| Compound | Symmetry | Functional | Surface energy σ [J/m²] |
|---|---|---|---|
| Bi2Sn4SiO13(2 0 -1) surface | C2/c, monoclinic | r2SCAN+rVV10 | 1.19 |